| formula | space group | case | functional | remark | result |
|---|---|---|---|---|---|
| InBSb$_{2}$ | P3m1, No. 156 | - | PBEsol | - | volume per atom 25 Å3/atom |
| In$_{4}$SbBi$_{3}$ | Pmma, No. 51 | Pmma order with 50% unlike pairs | r2SCAN | doubtful: it relaxed to a cell whose proportions differ from the given one's by over 8% | volume per atom 31 Å3/atom |
| Sc$_{2}$YAlO$_{6}$ | P$\bar{6}$m2, No. 187 | - | r2SCAN | - | computed direct band gap 3.992 eV |
| YPtBi | F$\bar{4}$3m, No. 216 | -0.8% uniaxial strain along [001] | LDA | - | elastic strain energy 0.580 meV/atom; uniaxial stress (tension positive) -0.997 GPa |